First-principles data

Formula & Symmetry & Case & experiment & Theory & Result \\
\hline
Li2AgB & P-3m1 & - & - & PBEsol with the coupling to phonons & Sommerfeld coefficient 2.94 mJ/(mol K²) \\
YHfTaO6 & P21/c & - & - & r2SCAN & m_e* 5.92 m₀ \\
LiScSe2 & I41/amd & - & - & r²SCAN+rVV10 & E_form -1.80 eV atom⁻¹ \\
beta-B2O3 & Cmc21 & - & B2O3 (amorphous): refractive index = 1.485 (at 589 nm); B2O3 (hexagonal, P3121): size of the birefringence = 0.033 & PBEsol, of the electrons alone, at long wavelengths & optical index n 1.743; birefringence Δn 0.042 \\
cadmium metasilicate (CdSiO3) & R-3 & - & - & HSE06 & magnetization M 0.00 μ_B/atom \\
NaSnTa2S4 & R-3m & - & - & optB86b-vdW & E_form -1.11 eV atom⁻¹ \\
ThTiO4 & I41/amd & - & - & PET-MAD, quasi-harmonic to first order (on a structure that the potential relaxed and DFT didn't) & average linear thermal expansion coefficient at room temperature (machine-learning potential) 0.8 ppm/°C; mean α_L (ML potential, 300–1000 K) 1.7 ppm/°C; Grüneisen parameter γ at room temperature (MLIP) 0.17; linear thermal expansion coefficient along the a axis at room temperature from a machine-learning potential -0.7 ppm/°C; linear thermal expansion coefficient along the b axis at room temperature from a machine-learned potential -0.7 ppm/°C; α_c (300 K, MLIP) 3.9 ppm/°C \\
Cs2CaH4 & I4/mmm & - & - & r²SCAN+rVV10 & computed electronic band gap 3.36 eV \\
GaPH2I2 & C2221 & - & - & r2SCAN & highest Γ-point phonon frequency without LO–TO splitting 2455 cm^-1; Raman shift of the strongest line from 120 to 400 cm⁻¹ 192 cm^-1; scattering efficiency S of the strongest band at Raman shifts from 120 to 400 cm⁻¹ 571.2 10⁻⁹ per cm and steradian; combined scattering efficiency of all Raman peaks from 120 to 400 cm⁻¹ (longitudinal optical phonons omitted) 786.5 10⁻⁹ per cm and steradian; fraction of the full spectrum's integrated Raman intensity due to the strongest line from 120 to 400 cm⁻¹ 29 % \\
LiSc4Se5 & R-3m & - & - & r²SCAN+rVV10 & mass per unit volume 4.79 g/cm3; formation energy with respect to competing phases 22 meV per atom; energy of cohesion 5.04 eV atom⁻¹; density of states at the Fermi level 0.43 per eV per atom \\
Rb2RhInH6 & Fm-3m & - & - & r2SCAN & high-frequency dielectric constant ε_∞ (r2SCAN) 9.51 \\
Sc3MgN & Pm-3m & - & - & isotropic Eliashberg theory in PBEsol & T_c (isotropic Migdal–Eliashberg) 1.2 K \\
Ba4PtHg3 & Im-3m & wavelength: 800, thickness: 10 & - & PBEsol & CIELAB chroma C*_ab 8; solar absorptivity of a planar surface 40 %; T_vis (10 nm film) 36 %; spectral width of the hyperbolic region 0.00 eV \\
Mg2CdAsN & P4/mmm & - & - & r2SCAN & magnetization M 0.00 μ_B/atom \\
bismuth chloride (BiCl3) & P63/mmc & - & BiCl3 (Pna21): cohesive energy = 2.465 eV per atom (298.15 K, enthalpy of atomisation at 298 K); BiCl3 (phase not stated): density = 4.75 g/cm³ (298 K) & r²SCAN+rVV10 & mass per unit volume 4.06 g/cm3; formation energy with respect to competing phases 104 meV per atom; energy of cohesion 2.74 eV atom⁻¹ \\
Hg3PtSe2F6 & P-3m1 & - & - & the Bethe-Salpeter equation (on r²SCAN's bands) & Bethe-Salpeter binding energy E_b of the first singlet exciton 1.256 eV; first bright exciton energy above S_1 1222 meV; total oscillator strength of the lowest bright exciton 0.17 per nm³; energy of the lowest singlet exciton relative to the lowest triplet 485.8 meV \\
HfAu4 & P21/m & - & - & r2SCAN & magnetization M 0.00 μ_B/atom \\
Ba3Ga3Si2AsO14 & P321 & - & - & r2SCAN & E_form -2.65 eV atom⁻¹ \\
BiAsO3 & P41 & - & - & r2SCAN & mass per unit volume 7.50 g/cm3; formation energy with respect to competing phases 33 meV per atom; energy of cohesion 4.05 eV atom⁻¹ \\
Na3Al3B4O12 & I-43d & element: Na & - & a learned potential, harmonic, on a structure that the potential relaxed and DFT didn't & lowest zone-center optical phonon frequency (MLIP, imaginary shown as negative) 57 cm^-1; maximum phonon frequency at Γ from a machine-learned interatomic potential (no NAC) 1439 cm^-1; lowest vibrational wavenumber among modes that double the unit cell (machine-learned force field, negative when imaginary) 48 cm^-1; MLIP minimum phonon frequency ω_min (negative if imaginary, otherwise 0) 0 cm^-1; upper limit of the phonon spectrum predicted by an ML potential 1439 cm^-1; mean phonon frequency ⟨ω⟩ (MLIP) 545 cm^-1 \\
NaInBr2 & Cmcm & - & - & r²SCAN+rVV10 & volume per atom 28.9 A^3/atom \\
KPdH4 & Cmmm & - & - & r²SCAN+rVV10 & ħω_p (largest principal component) 2.81 eV \\
cubic double perovskite Cs2BiCuBr6 & - & - & - & r²SCAN+rVV10 & mass per unit volume 5.14 g/cm3; formation energy with respect to competing phases 12 meV per atom; energy of cohesion 2.98 eV atom⁻¹ \\
hexagonal cadmium hydroxide & - & - & density = 4790 kg/m³ (trigonal, 288 K) & r²SCAN+D4 & mass per unit volume 4.97 g/cm3; formation energy with respect to competing phases -24 meV per atom \\
Mg2Pt2Al & I4/mmm & - & - & r2SCAN & magnetization M 0.00 μ_B/atom \\
BaBO2(OH) & P21/c & - & - & r2SCAN & high-frequency dielectric constant ε_∞ 2.98; lowest zone-centre optical mode frequency 41 cm^-1; highest zone-centre vibrational frequency including the LO shift 3038 cm^-1 \\
cesium germanium iodide (CsGeI3) & R3m & - & - & r²SCAN+rVV10 with independent particles and r²SCAN+rVV10's gap, where absorption reaches 1 per μm & photon energy at which the absorption coefficient reaches 1 μm⁻¹ 1.00 eV \\
Pr(OH)3 & P63/m & - & density = 4.69 g/cm³ & r2SCAN & mass per unit volume 4.64 g/cm3; formation energy with respect to competing phases -59 meV per atom \\
Pb2OF2 & P-4m2 & - & - & r²SCAN, of the electrons alone, at long wavelengths & optical index n 2.140; birefringence Δn 0.045 \\
ScNiC & P42/mmc & - & - & r²SCAN+rVV10 & solar absorptivity of a planar surface 50 %; plasmonic quality factor −ε_1/ε_2 at 633 nm 0.00; optical reflectivity at a wavelength of 633 nm 50 % \\
RbI3 & C2/m & - & - & rev-vdW-DF2 & volume per atom 45.0 A^3/atom \\
LuReB4 & Cmmm & - & - & r2SCAN & highest Γ-point phonon frequency without LO–TO splitting 938 cm^-1; lowest optical phonon frequency 116 cm^-1; r.m.s. frequency √⟨ω²⟩ of the vibrational modes 533 cm^-1 \\